DFT results

Calculations on an O atom (bonded to 1 In, 1 Ga and 2 Zn; 3.62 Å from the defect) at interstitial H (charge -1; as H on metal; nearest metals In at 1.9 Å, In at 1.9 Å, Ga at 2.8 Å, Ga at 2.8 Å and Zn at 3.2 Å) in a-InGaZnO₄ with LAK on r2SCAN geometries (remark: such values missed their lab check; a learned potential made the glass; usually not the lowest form at this charge; includes a lasting rearrangement of the glass; the sign means little, as η is near 1) yield a nuclear quadrupole coupling constant C_Q of ¹⁷O of -1.69 MHz.